Computed values

| compound | case | functional | remark | bond length between adsorbate F and surface Ge [Å] | vertical offset Δz from the highest non-H atom of the pre-adsorption surface [Å] |
|---|---|---|---|---|---|
| bare Ge(100), with buckled dimers (p(2×2)) | F atom (bonded to Ge of the surface; one of 3 alike) of reacted ClF3 (split into Cl (on Ge) and 3 × F (on Ge)), coverage 0.78 per nm² | r²SCAN+rVV10 | other products may be lower | 1.75 | 1.2 |